Relaxed structures from a DFT study of a Ga vacancy near the interface of SiO2 on GaN(1-100)

They can include metastable forms and reference structures, such as a clean host or a free molecule. Learned potentials proposed many of the starting structures, and made any amorphous part.

A periodic cell (Ga159H8N160O140Si70, charge -2, net moment 1 μB), relaxed in HSE06:
537
Lattice="12.7344 10.3688 0 -12.7344 10.3688 0 -0.7418 0.9081 25.2844" pbc="T T T"
N -1.851 4.703 0.403
N -1.838 15.07 0.417
Ga -1.825 2.73 0.602
N 4.578 4.838 0.622
Ga 1.393 8.042 0.609
N -1.888 9.891 0.65
N -11.271 10.032 0.608
N 1.462 10.037 0.602
Ga -1.834 13.096 0.604
N 4.573 15.203 0.634
Ga 1.394 18.413 0.615
Ga 1.405 2.796 0.696
N -5.022 4.609 0.698
N 1.397 4.749 0.659
Ga -1.807 7.935 0.657
Ga -4.999 8.017 0.709
Ga 7.742 8.016 0.699
N 10.852 9.888 0.651
Ga 1.403 13.16 0.698
N -5.011 14.978 0.686
N 1.396 15.112 0.677
Ga -1.801 18.302 0.663
Ga -8.185 8.056 0.817
Ga 4.552 8.051 0.804
N -8.114 10.009 0.835
N 4.623 10.011 0.829
Ga -8.141 13.248 0.815
Ga 4.595 13.244 0.812
N -5.041 9.986 0.912
N 7.701 9.988 0.906
Ga 7.735 13.064 0.949
Ga -5.008 13.067 0.952
Ga -0.212 0.241 1.51
Ga -0.254 5.421 1.463
Ga -0.218 10.603 1.505
Ga -0.251 15.788 1.481
N -0.224 2.186 1.574
Ga -3.393 5.36 1.554
Ga 6.175 5.424 1.649
Ga 2.968 5.473 1.606
N -3.395 7.31 1.63
N -0.188 7.381 1.576
N -0.225 12.554 1.577
Ga -3.397 15.728 1.554
Ga 2.968 15.843 1.605
N -3.389 17.678 1.629
N -0.183 17.741 1.591
Ga -6.564 5.422 1.661
N -6.578 7.364 1.692
N 2.921 7.422 1.664
N 6.164 7.372 1.675
Ga -3.392 10.581 1.733
Ga 2.987 10.645 1.698
Ga 9.35 10.58 1.731
Ga -9.748 10.654 1.706
N -3.332 12.524 1.73
N 9.405 12.525 1.727
N -9.752 12.599 1.682
N 2.983 12.597 1.687
N 2.919 17.783 1.677
Ga 6.149 10.631 1.842
N -6.622 12.575 1.841
N 6.115 12.572 1.835
Ga -6.591 10.64 1.851
N -0.254 4.789 3.302
Ga -0.21 2.836 3.427
N -3.393 4.772 3.417
N 2.972 4.808 3.42
Ga -0.205 7.994 3.421
N -0.212 9.967 3.373
Ga -0.227 13.184 3.423
N -3.38 15.141 3.418
N -0.227 15.147 3.352
N 2.972 15.169 3.438
Ga -0.2 18.372 3.432
N -0.206 20.331 3.377
Ga -3.355 2.821 3.528
Ga 2.966 2.856 3.516
Ga -9.793 8.02 3.509
Ga -6.579 7.996 3.534
Ga -3.385 7.964 3.475
Ga 2.944 8.011 3.504
Ga 6.161 7.984 3.522
Ga 9.352 7.964 3.474
N -3.388 9.925 3.528
N 9.356 9.925 3.527
N -9.768 9.967 3.501
N 2.966 9.978 3.498
Ga -3.371 13.189 3.531
Ga 2.967 13.212 3.51
N -6.564 15.176 3.457
N 6.151 15.163 3.495
N -6.589 9.941 3.615
N 6.154 9.942 3.608
Ga -6.603 13.236 3.624
Ga 6.152 13.213 3.614
Ga 1.353 15.788 4.346
N -1.769 2.18 4.411
N 1.359 2.186 4.367
Ga -4.965 5.414 4.396
Ga -1.776 5.403 4.357
Ga 1.351 5.406 4.365
Ga 4.539 5.419 4.444
N -8.196 7.376 4.428
N -4.975 7.359 4.423
N -1.78 7.363 4.388
N 1.352 7.38 4.393
N 4.544 7.386 4.409
N 7.768 7.361 4.421
Ga -11.378 10.622 4.378
Ga -1.776 10.583 4.386
Ga 1.351 10.603 4.373
Ga 10.97 10.595 4.386
N -1.775 12.543 4.412
N 7.777 12.55 4.447
N -4.965 12.556 4.449
N 1.356 12.564 4.379
Ga -4.978 15.776 4.402
Ga -1.789 15.78 4.352
Ga 4.547 15.802 4.407
N -1.773 17.73 4.39
N 1.357 17.737 4.415
Ga -8.199 10.623 4.468
Ga -4.972 10.6 4.46
Ga 4.542 10.6 4.46
Ga 7.774 10.588 4.458
N -8.204 12.556 4.455
N 4.538 12.56 4.458
N 1.191 4.748 6.083
Ga -1.777 2.841 6.242
Ga 1.373 2.902 6.218
N -4.993 4.777 6.234
N -1.848 4.788 6.205
N 4.717 4.76 6.159
Ga -1.788 7.993 6.238
Ga 1.33 7.975 6.228
Ga 4.589 7.975 6.248
N -11.364 9.961 6.213
N -1.79 9.954 6.224
N 1.359 9.96 6.209
N 10.957 9.955 6.222
Ga -1.796 13.191 6.24
Ga 1.364 13.187 6.221
N -1.776 15.146 6.201
N 1.37 15.145 6.193
N 4.553 15.149 6.24
N -4.921 15.155 6.238
Ga -1.77 18.374 6.236
Ga -8.193 8.017 6.27
Ga -4.984 8.007 6.262
Ga 7.769 7.996 6.263
N -8.193 9.957 6.277
N -4.98 9.954 6.277
N 4.556 9.954 6.272
N 7.768 9.954 6.278
Ga -4.983 13.209 6.279
Ga 4.552 13.193 6.277
Ga 7.77 13.193 6.274
Ga -8.2 13.282 6.28
Ga 1.375 18.386 6.253
Ga -0.187 5.4 7.129
N 2.95 12.542 7.147
N -9.788 12.564 7.14
Ga -6.588 15.771 7.138
Ga -0.207 15.787 7.147
Ga 2.951 15.791 7.139
N -0.218 2.176 7.159
Ga -3.393 5.415 7.155
N -6.593 7.367 7.168
N -3.384 7.37 7.16
N -0.218 7.373 7.208
N 6.172 7.374 7.175
N 2.953 7.642 7.221
Ga -9.788 10.637 7.16
Ga -6.593 10.614 7.162
Ga -3.378 10.601 7.156
Ga -0.21 10.589 7.157
Ga 2.948 10.574 7.163
Ga 6.156 10.592 7.163
Ga 9.372 10.602 7.156
N -0.215 12.549 7.156
N -6.57 12.55 7.168
N -3.376 12.555 7.182
N 6.163 12.553 7.164
N 9.357 12.555 7.182
Ga -3.36 15.783 7.155
Ga 6.156 15.788 7.151
N -3.353 17.738 7.16
N -0.192 17.737 7.204
N 2.952 17.739 7.203
Ga -0.198 20.98 7.155
Ga -9.778 13.287 8.938
Ga -0.215 2.838 8.971
N -3.392 4.781 9.002
N -0.234 4.791 8.995
Ga -6.596 8.013 9.003
Ga -3.368 8.011 8.987
Ga 6.146 8.001 9.007
N -9.779 9.96 8.986
N -6.592 9.955 8.983
N -3.385 9.967 8.99
N -0.208 9.959 8.993
N 2.956 9.967 9.008
N 6.15 9.96 8.988
N 9.359 9.968 8.99
Ga -6.577 13.212 8.983
Ga -3.394 13.199 9.017
Ga -0.224 13.195 8.979
Ga 2.96 13.188 8.966
Ga 6.167 13.2 8.99
Ga 9.348 13.2 9.017
N -3.368 15.15 9.003
N 2.954 15.149 8.971
N -6.547 15.161 9.001
N -0.214 15.153 8.992
N 6.165 15.154 8.993
Ga -3.358 18.38 8.987
N -0.203 20.322 8.988
N 2.953 4.774 9.127
Ga -0.181 8.001 9.055
Ga 2.957 8.001 9.122
Ga -0.176 18.382 9.053
Ga 2.956 18.395 9.052
N -1.803 2.198 9.941
N 1.365 2.169 9.854
Ga -4.97 5.401 9.932
Ga -1.8 5.406 9.943
Ga 1.397 5.433 9.886
Ga 4.532 5.418 9.85
N -4.976 7.354 9.861
N 7.775 7.358 9.865
Ga -11.351 10.594 9.923
Ga -8.19 10.607 9.895
Ga -5.004 10.625 9.866
Ga -1.792 10.603 9.904
Ga 1.374 10.57 9.939
Ga 4.557 10.582 9.91
Ga 7.744 10.618 9.87
Ga 10.955 10.611 9.902
N -8.165 12.547 9.858
N 1.368 12.539 9.863
N 4.568 12.547 9.867
N -1.799 12.564 9.94
Ga -4.967 15.769 9.93
Ga -1.8 15.777 9.949
Ga 1.374 15.816 9.905
Ga 4.555 15.802 9.872
N -8.188 7.381 9.979
N -1.79 7.365 9.953
N 4.566 7.391 9.997
N -4.99 12.577 9.951
N 7.741 12.575 9.951
N -1.774 17.73 9.953
N 1.385 7.4 10.099
N 1.404 17.758 10.079
Ga 1.381 2.892 11.612
Ga -4.967 8.035 11.639
Ga 7.78 8.031 11.644
Ga -8.185 13.236 11.638
Ga 1.377 13.234 11.635
N 1.331 4.848 11.746
N 4.595 4.816 11.705
N -8.206 9.957 11.719
N -5.018 9.978 11.668
N -1.789 9.952 11.723
N 4.538 9.955 11.735
N 7.728 9.978 11.674
N 10.954 9.953 11.722
Ga 4.555 13.209 11.661
N 1.365 15.197 11.718
N 4.56 15.166 11.677
Ga -1.788 2.851 11.77
N -4.954 4.773 11.797
N -1.839 4.799 11.808
Ga -8.161 8.028 11.835
Ga -1.781 8.002 11.768
Ga 4.588 8.013 11.848
N -11.346 9.931 11.751
N 1.383 9.929 11.768
Ga -5.023 13.204 11.805
Ga -1.794 13.214 11.771
Ga 7.718 13.199 11.806
N -4.932 15.146 11.803
N -1.82 15.162 11.806
Ga -1.772 18.375 11.767
Ga 1.403 8.001 12.013
Ga 1.412 18.385 12.002
N -9.784 12.609 12.51
N 2.952 12.592 12.517
N -0.16 2.151 12.61
Ga 2.986 5.401 12.628
N -6.489 7.331 12.607
N 6.266 7.336 12.621
N -3.421 7.424 12.649
Ga -3.415 10.581 12.581
Ga 9.333 10.582 12.584
N -3.396 12.514 12.636
N -0.164 12.514 12.614
N 9.34 12.515 12.637
Ga 6.144 15.744 12.645
Ga -0.206 10.542 12.69
Ga 6.14 10.541 12.664
Ga -9.774 10.63 12.701
Ga -6.608 10.552 12.651
Ga 2.963 10.607 12.714
N -6.643 12.511 12.718
N 6.094 12.508 12.723
Ga -6.575 15.741 12.663
Ga -0.209 15.736 12.744
Ga 2.985 15.775 12.651
N -3.404 17.791 12.652
Ga -0.194 20.922 12.68
Ga -3.397 5.441 12.802
Ga -0.223 5.367 12.761
Ga -3.386 15.808 12.808
N -0.255 7.329 12.917
N -0.238 17.691 12.904
N 3.107 7.371 13.104
N 3.103 17.732 13.104
H -3.368 12.782 13.618
H 9.366 12.787 13.618
Si -9.837 13.245 14.146
Si 0.04 2.765 14.236
O 2.892 4.46 14.152
Si -6.365 7.971 14.245
Si -3.524 8.185 14.248
O -6.646 9.538 14.176
O 6.109 9.541 14.195
O -3.576 9.778 14.181
O 9.172 9.777 14.184
H -9.849 10.293 14.184
H 2.884 10.293 14.202
Si 0.044 13.133 14.238
Si 2.898 13.225 14.155
O -6.701 14.769 14.201
O 2.889 14.809 14.153
O 5.981 14.778 14.178
O -0.222 4.337 14.269
Si 6.384 7.97 14.257
O -0.244 9.623 14.274
Si -6.975 13.205 14.318
Si 5.756 13.208 14.32
O -0.173 14.712 14.25
Si -3.509 18.553 14.251
O -0.221 19.984 14.257
Si -0.599 8.085 14.51
Si -0.58 18.449 14.5
O -3.308 5.055 14.592
O -3.252 15.418 14.596
O 1.512 2.318 14.778
O -8.462 12.734 14.809
O 1.511 12.668 14.78
O 4.276 12.718 14.816
O -7.522 7.084 14.946
Si 3.64 7.483 14.867
O -4.911 7.613 14.889
O 7.841 7.611 14.897
O -2.141 7.762 14.943
Si 3.635 17.847 14.873
O -2.121 18.132 14.94
O 5.218 7.087 14.95
O -1.067 1.919 15.058
O -1.08 12.313 15.059
O -6.081 12.506 15.44
O 6.674 12.543 15.439
O -9.054 8.91 15.679
O 3.691 8.915 15.678
O 0.168 17.76 15.749
O 2.85 6.46 15.835
O 0.148 7.401 15.762
O 2.857 16.814 15.84
Si -3.391 4.727 16.157
Si -3.371 15.091 16.16
O -4.85 4.168 16.538
O -4.823 14.494 16.496
Si -1.377 2.31 16.585
O -2.379 3.54 16.572
Si -1.359 12.685 16.598
O -2.332 13.939 16.615
Si -5.469 13.071 16.812
Si 7.251 13.102 16.831
O -4.489 11.855 17.145
O 8.221 11.883 17.179
O 0.005 2.754 17.279
O -3.111 5.879 17.255
Si -8.841 9.16 17.279
Si 3.901 9.161 17.278
O 0.044 13.091 17.271
O -3.151 16.252 17.263
Si 0.095 7.599 17.377
O -1.956 11.425 17.407
O 10.761 11.42 17.398
Si 0.097 17.955 17.364
Si 2.785 6.424 17.46
Si 2.785 16.785 17.466
O 0.398 9.173 17.592
O -9.941 10.292 17.646
O 2.8 10.293 17.647
O 0.398 19.528 17.585
O 1.247 6.6 17.925
O 1.244 16.956 17.923
O -9.109 7.708 17.962
O 3.634 7.709 17.959
O -7.455 9.627 18.002
O 5.285 9.629 18.003
O 3.412 5.103 18.14
O -6.43 13.339 18.065
O 6.257 13.354 18.062
O -1.248 7.298 18.201
Si -3.369 11.463 18.192
Si 9.359 11.477 18.202
O 3.413 15.468 18.156
O -1.253 17.651 18.173
Si -11.295 9.99 18.478
Si 1.45 9.991 18.486
Si -2.614 6.552 18.628
Si -2.621 16.923 18.624
Si 0.432 2.514 18.812
O -3.691 10.039 18.799
O 9.033 10.056 18.813
Si 0.438 12.876 18.818
O -11.928 11.339 19.045
O 1.66 3.454 19.111
O -3.792 7.53 19.137
O 0.835 11.342 19.074
O 1.639 13.847 19.136
O -3.786 17.913 19.138
Si 3.106 4.046 19.334
O -3.32 12.617 19.326
O 9.437 12.632 19.331
O -8.567 13.214 19.396
O 4.14 13.196 19.41
Si 3.096 14.413 19.351
Si -6.986 12.948 19.517
Si 5.726 12.949 19.52
Si -7.106 9.862 19.594
Si 5.63 9.867 19.595
O 1.853 9.007 19.675
O 1.843 19.39 19.68
O -0.76 2.945 19.79
Si -4.175 8.92 19.837
Si 8.559 8.929 19.844
O -6.696 11.403 19.826
O 6.041 11.408 19.823
O -0.783 13.305 19.76
O -2.305 5.617 19.937
O -2.3 15.997 19.937
O -5.79 9.005 20.036
O 6.944 9.009 20.044
Si -2.125 2.408 20.44
Si -2.14 12.773 20.426
O -8.42 9.583 20.52
O 4.316 9.593 20.521
O -6.321 13.793 20.733
O 6.387 13.801 20.734
O 3.111 4.718 20.792
Si -9.814 8.796 20.84
Si 2.927 8.798 20.842
O 3.116 15.08 20.81
O 3.346 7.265 20.932
O 3.33 17.627 20.92
O -1.848 11.293 20.961
O 10.894 11.292 20.967
O -4.572 5.331 21.154
O 5.481 5.812 21.217
O -3.311 9.115 21.209
O 9.426 9.117 21.214
O -4.564 15.712 21.151
O 5.477 16.196 21.226
Si -2.971 5.094 21.328
Si -2.965 15.467 21.326
O -2.636 3.514 21.489
Si 3.886 5.901 21.531
O -2.639 13.885 21.475
Si -6.033 15.161 21.541
Si 6.689 15.163 21.545
Si 3.881 16.276 21.536
O -0.676 9.008 21.776
Si -2.024 9.925 21.799
O -0.674 19.37 21.782
Si -2.019 20.292 21.803
O -10.673 9.167 22.143
O 2.059 9.178 22.137
O -2.391 5.779 22.705
O -2.38 16.141 22.71
Si 0.582 9.31 22.792
Si 0.585 19.671 22.799
O 3.488 5.795 23.103
O -12.417 10.884 23.124
O 0.316 10.894 23.118
O 3.479 16.176 23.109
O -6.017 15.044 23.159
O 6.698 15.047 23.164
O -2.215 10.437 23.309
O 10.524 10.43 23.314
O -4.528 11.044 23.836
O 8.211 11.048 23.831
O -4.473 6.601 23.933
O -7.309 11.076 23.898
O 5.428 11.08 23.894
O -10.105 11.264 23.857
O 2.629 11.269 23.852
O -4.457 16.971 23.934
Si -2.869 6.468 24.107
O -7.107 6.811 24.128
O 5.636 6.807 24.114
O 0.553 8.448 24.147
Si -2.855 16.834 24.111
Si -5.825 16.218 24.25
O 0.557 18.808 24.156
Si -5.838 5.849 24.257
Si -2.997 11.406 24.299
Si 9.742 11.405 24.3
Si -11.637 11.661 24.277
Si 1.097 11.665 24.273
O -2.651 2.597 24.372
O 0.785 2.852 24.373
Si 4.047 6.618 24.37
O -2.315 7.93 24.368
O -2.65 12.968 24.372
O 0.79 13.226 24.373
Si 4.039 16.991 24.379
O -2.295 18.292 24.378
O -9.25 8.101 24.53
O 3.495 8.1 24.512
H -5.704 8.727 24.478
H 7.052 8.731 24.468
Si -8.704 11.672 24.517
Si 4.031 11.673 24.512
Si -5.878 11.54 24.559
Si 6.861 11.542 24.554
O -8.657 13.263 24.554
O 4.074 13.266 24.551
O -5.783 13.11 24.671
O 6.949 13.113 24.667
H 0.695 5.985 24.978
H 0.686 16.355 24.997
